Calculated properties

r2SCAN gives a neutral missing S atom in orthorhombic Mg<sub>4</sub>STe<sub>3</sub> (space group Pmm2) (32-atom supercell, referenced to the pure elements) an energy of formation of 4.80 eV.

rev-vdW-DF2 predicts that a neutral missing Nb atom in tetragonal Nb<sub>2</sub>PtSi<sub>2</sub> (space group P4/mbm) (30-atom supercell, referenced to the pure elements) (remark: doubtful: it includes the strain energy of another functional's geometry) has an energy of formation of 1.33 eV.